Simulation summary

Ni₄GeSi (Pmmn, No. 59) was studied in PBE, where its volume equals 11.5 Å³ per atom.